* 2H-WSe2 (P63/mmc) with Sn on 4.17% of the W sites (6.7×10²⁰ cm⁻³), bulk layered crystal, periodic array of neutral dopants, at the undoped r2SCAN+rVV10 lattice, site symmetry -6m2, no spin-orbit coupling: r²SCAN on r²SCAN+rVV10 geometries (remark: not checked against measurements; another form is close in energy, and other methods may prefer it) calculated average position of the spin-minority impurity-derived gap band with respect to the valence band top 0.33 eV, calculated bottom of the dopant-induced minority-spin band in the bandgap, referenced to the top of the valence band 0.02 eV, calculated energy above E_v of the top of the minority-spin impurity band in the band gap 0.51 eV, occupancy of the minority-spin in-gap impurity band 33 %, degree of localisation on Sn of the minority-spin impurity band in the gap 3 %, contribution from the neighbours of Sn to the impurity band in the band gap (minority spin) 8 %
* MgZnO2 (Pmc21) with 6.25% of the Mg sites occupied by W (1.3×10²¹ cm⁻³), ordered alloy, neutral dopant supercell, cell not relaxed after doping (undoped r2SCAN lattice), m site, no spin-orbit: r2SCAN (remark: not checked against measurements; another form is close in energy, and other methods may prefer it) calculated average position of the spin-minority impurity-derived gap band with respect to the valence band top 2.65 eV, calculated bottom of the dopant-induced minority-spin band in the bandgap, referenced to the top of the valence band 2.22 eV, calculated energy above E_v of the top of the minority-spin impurity band in the band gap 2.76 eV, occupancy of the minority-spin in-gap impurity band 100 %, degree of localisation on W of the minority-spin impurity band in the gap 25 %, contribution from the neighbours of W to the impurity band in the band gap (minority spin) 16 %
* Si3Ge in the P-4m2 structure with 2.08% substitution of Si by Cd (7.5×10²⁰ cm⁻³), ordered-alloy crystal, periodically repeated neutral dopant, C2v site next to 2 Si and 2 Ge, fixed undoped r2SCAN cell, no spin–orbit coupling: LAK on r²SCAN geometries (remark: not checked against measurements; another form is close in energy, and other methods may prefer it; its carriers are neither clearly free nor bound; the valence band edge is ill-defined) calculated average position of the spin-minority impurity-derived gap band with respect to the valence band top 0.33 eV, calculated bottom of the dopant-induced minority-spin band in the bandgap, referenced to the top of the valence band 0.10 eV, calculated energy above E_v of the top of the minority-spin impurity band in the band gap 0.72 eV, occupancy of the minority-spin in-gap impurity band 12 %, degree of localisation on Cd of the minority-spin impurity band in the gap 16 %, contribution from the neighbours of Cd to the impurity band in the band gap (minority spin) 35 %
* O-doped InAlP2 (P4̅m2), 6.25% O_P, 1.4×10²¹ cm⁻³, periodically doped ordered alloy, neutral impurities, r2SCAN cell parameters from before doping, excluding SOC: LAK on r²SCAN geometries (remark: not checked against measurements) calculated average position of the spin-minority impurity-derived gap band with respect to the valence band top 1.43 eV, calculated bottom of the dopant-induced minority-spin band in the bandgap, referenced to the top of the valence band 1.08 eV, calculated energy above E_v of the top of the minority-spin impurity band in the band gap 1.52 eV, occupancy of the minority-spin in-gap impurity band 0.0 %, degree of localisation on O of the minority-spin impurity band in the gap 11 %, contribution from the neighbours of O to the impurity band in the band gap (minority spin) 45 %
* InAlP2 in the P-4m2 structure with 6.25% substitution of In by C (6.8×10²⁰ cm⁻³), ordered alloy, neutral dopant supercell, cell not relaxed after doping (undoped r2SCAN lattice), m site, no spin-orbit: LAK on r²SCAN geometries (remark: not checked against measurements; another form is close in energy, and other methods may prefer it) calculated average position of the spin-minority impurity-derived gap band with respect to the valence band top 1.65 eV, calculated bottom of the dopant-induced minority-spin band in the bandgap, referenced to the top of the valence band 1.58 eV, calculated energy above E_v of the top of the minority-spin impurity band in the band gap 1.69 eV, occupancy of the minority-spin in-gap impurity band 0.0 %, degree of localisation on C of the minority-spin impurity band in the gap 37 %, contribution from the neighbours of C to the impurity band in the band gap (minority spin) 20 %